DFT results

With r²SCAN, we obtain for a Ga atom (bonded to 4 O; 3.66 Å from the defect) at an O vacancy (charge 0; the missing O was bonded to 2 Ga and 1 Zn; nearest metals Ga at 1.4 Å, Ga at 1.5 Å, Zn at 2.1 Å, Zn at 3.1 Å and Ga at 3.1 Å) in amorphous Ga-Zn oxide (Ga:Zn = 2:1) (remark: such values missed their lab check; a learned potential made the glass) a ⁷¹Ga quadrupolar coupling constant C_Q of -13.0 MHz and an EFG asymmetry parameter η of 0.80.

With HSE06 on r²SCAN geometries, we obtain for a Ga atom (bonded to 4 O at 1.80 to 1.87 Å) (the higher in coupling of 2 such) in amorphous oxide of In and Ga in the atomic ratio 1:2 (defect-free, melt-quenched sample 8) (remark: such values missed their lab check; a learned potential made the glass) a ⁷¹Ga quadrupolar coupling constant C_Q of 15.9 MHz.

With HSE06 on r²SCAN geometries, we obtain for a Ga atom (bonded to 4 O; 3.04 Å from the defect) at interstitial H (charge -1; as a hydroxyl; nearest metals Ga at 2.3 Å, Zn at 2.4 Å, Zn at 2.6 Å, Zn at 2.7 Å and Zn at 2.9 Å) in amorphous oxide of Ga and Zn in the atomic ratio 1:1 (remark: such values missed their lab check; a learned potential made the glass; metals trap two of the electrons) a ⁷¹Ga quadrupolar coupling constant C_Q of 20.6 MHz.

With LAK on r²SCAN geometries, we obtain for a Ga atom (bonded to 4 O; to 5 O without the defect; 2.38 Å from the defect) at an O vacancy with two H 2.1 and 4.1 Å away (charge +2; as one H on metal and a hydroxyl; the missing O was bonded to 1 In and 2 Ga; the metals nearest to the vacant site are Ga at 2.4 Å, In at 2.5 Å, Ga at 2.6 Å, In at 3.2 Å and In at 3.3 Å) in amorphous indium gallium zinc oxide with an atomic ratio of In:Ga:Zn = 3:2:1 (remark: such values missed their lab check; a learned potential made the glass) a ⁷¹Ga quadrupolar coupling constant C_Q of 21.1 MHz.

Calculations on a Ga atom (bonded to 4 O; 1.84 Å from the defect) at an O vacancy with one H 5.5 Å away (charge +1; as H on metal; the missing O was bonded to 1 In and 2 Ga; the metals nearest to the vacant site are Ga at 1.8 Å, Ga at 2.1 Å, In at 2.3 Å, Ga at 2.8 Å and Ga at 3.3 Å) in amorphous indium gallium zinc oxide with an atomic ratio of In:Ga:Zn = 2:3:1 with r²SCAN (remark: such values missed their lab check; a learned potential made the glass) yield a ⁷¹Ga quadrupolar coupling constant C_Q of 23.4 MHz and an EFG asymmetry parameter η of 0.84.

Calculations on a Ga atom (bonded to 4 O; 3.97 Å from the defect) at interstitial H (charge -1; as a hydroxyl; nearest metals Ga at 2.4 Å, Ga at 2.5 Å, Zn at 2.8 Å, Ga at 2.9 Å and Ga at 3.0 Å) in amorphous oxide of Ga and Zn in the atomic ratio 5:1 with r²SCAN (remark: such values missed their lab check; a learned potential made the glass; metals trap two of the electrons; includes a lasting rearrangement of the glass; the sign means little, as η is near 1) yield a ⁷¹Ga quadrupolar coupling constant C_Q of -8.1 MHz and an EFG asymmetry parameter η of 0.97.

Calculations on a Ga atom (bonded to 4 O; 2.99 Å from the defect) at interstitial H (charge -1; as a hydroxyl; nearest metals Zn at 2.6 Å, Zn at 2.7 Å, Ga at 2.7 Å, In at 2.8 Å and Ga at 2.9 Å) in amorphous In-Ga-Zn oxide (In:Ga:Zn = 1:3:2) with r²SCAN (remark: such values missed their lab check; a learned potential made the glass; metals trap two of the electrons, and in HSE06 such forms are almost never as stable as charge +1) yield a ⁷¹Ga quadrupolar coupling constant C_Q of 13.7 MHz and an EFG asymmetry parameter η of 0.33.

Calculations on a Ga atom (bonded to 5 O; 2.40 Å from the defect) at interstitial H (charge -1; as a hydroxyl; nearest metals Ga at 2.4 Å, In at 2.6 Å, Ga at 2.8 Å, In at 3.0 Å and In at 3.1 Å) in amorphous oxide of In and Ga in the atomic ratio 2:1 with r²SCAN (remark: such values missed their lab check; a learned potential made the glass; metals trap two of the electrons, and in HSE06 such forms are almost never as stable as charge +1) yield a ⁷¹Ga quadrupolar coupling constant C_Q of -15.1 MHz and an EFG asymmetry parameter η of 0.15.

Calculations on a Ga atom (bonded to 4 O at 1.82 to 1.87 Å) (the lower in coupling of 2 such) in amorphous In-Ga oxide (In:Ga = 1:5) (defect-free, quenched sample 3) with HSE06 on r²SCAN geometries (remark: such values missed their lab check; a learned potential made the glass; the sign means little, as η is near 1) yield a ⁷¹Ga quadrupolar coupling constant C_Q of -16.0 MHz.

With HSE06 on r²SCAN geometries, we obtain for a Ga atom (bonded to 4 O; 3.57 Å from the defect) at an O vacancy (charge +2; the missing O was bonded to 3 Ga; nearest metals Ga at 2.2 Å, Ga at 2.5 Å, Ga at 2.5 Å, Ga at 3.0 Å and Ga at 3.6 Å) in amorphous Ga$_2$O$_3$ (remark: such values missed their lab check; a learned potential made the glass) a ⁷¹Ga quadrupolar coupling constant C_Q of 20.1 MHz.

With r²SCAN, we obtain for a Ga atom (with a share of the trapped electrons; neighbours O at 1.83 and 1.95 Å; H at 2.14 Å; nearest metal In at 2.68 Å; 2.06 Å from the defect) at an O vacancy holding one H (charge -1; as H on metal; the missing O was bonded to 3 Ga; nearest metals Ga at 1.5 Å, Ga at 2.1 Å, Ga at 2.4 Å, Ga at 3.7 Å and Ga at 3.8 Å) in amorphous indium gallium zinc oxide with an atomic ratio of In:Ga:Zn = 1:4:1 (remark: such values missed their lab check; a learned potential made the glass; metals trap two of the electrons, and in HSE06 such forms are almost never as stable as charge +1; the sign means little, as η is near 1) a ⁷¹Ga quadrupolar coupling constant C_Q of -42.8 MHz and an EFG asymmetry parameter η of 0.92.

Calculations on a Ga atom (bonded to 4 O; 3.29 Å from the defect) at an O vacancy (charge +2; the missing O was bonded to 2 In and 1 Ga; nearest metals Ga at 1.7 Å, In at 2.1 Å, In at 2.3 Å, In at 3.2 Å and Ga at 3.3 Å) in amorphous indium gallium zinc oxide with an atomic ratio of In:Ga:Zn = 3:1:1 with r²SCAN (remark: such values missed their lab check; a learned potential made the glass) yield a ⁷¹Ga quadrupolar coupling constant C_Q of -24.9 MHz and an EFG asymmetry parameter η of 0.85.

With r²SCAN, we obtain for a Ga atom (bonded to 5 O; to 4 O without the defect; 3.67 Å from the defect) at an O vacancy (charge +2; the missing O was bonded to 2 In and 2 Ga; nearest metals Ga at 2.3 Å, In at 2.3 Å, Ga at 2.4 Å, In at 2.6 Å and Ga at 3.4 Å) in amorphous oxide of In and Ga in the atomic ratio 3:1 (remark: such values missed their lab check; a learned potential made the glass; includes a lasting rearrangement of the glass) a ⁷¹Ga quadrupolar coupling constant C_Q of 12.1 MHz and an EFG asymmetry parameter η of 0.83.

Calculations on a Ga atom (bonded to 5 O at 1.89 to 1.97 Å) in amorphous In-Ga-Zn oxide (In:Ga:Zn = 1:3:6) (defect-free, quenched sample 5) with HSE06 on r²SCAN geometries (remark: such values missed their lab check; a learned potential made the glass) yield a ⁷¹Ga quadrupolar coupling constant C_Q of -13.7 MHz.

With HSE06 on r²SCAN geometries, we obtain for a Ga atom (bonded to 4 O; 3.07 Å from the defect) at an O vacancy with one H 2.3 Å away (charge +1; as H on metal; the missing O was bonded to 1 In, 1 Ga and 2 Zn; the metals nearest to the vacant site are Ga at 2.0 Å, Zn at 2.2 Å, Zn at 2.4 Å, In at 3.0 Å and Ga at 3.1 Å) in amorphous InGaZnO$_4$ (remark: such values missed their lab check; a learned potential made the glass) a ⁷¹Ga quadrupolar coupling constant C_Q of -15.0 MHz.

Calculations on a Ga atom (bonded to 4 O; to 5 O without the defect; 2.07 Å from the defect) at an O vacancy with two H 2.2 and 4.7 Å away (charge +2; as one H on metal and a hydroxyl; the missing O was bonded to 2 In, 1 Ga and 1 Zn; the metals nearest to the vacant site are Zn at 2.0 Å, Ga at 2.1 Å, In at 2.5 Å, In at 2.9 Å and Ga at 3.2 Å) in amorphous indium gallium zinc oxide with an atomic ratio of In:Ga:Zn = 1:2:1 with LAK on r²SCAN geometries (remark: such values missed their lab check; a learned potential made the glass) yield a ⁷¹Ga quadrupolar coupling constant C_Q of 13.7 MHz.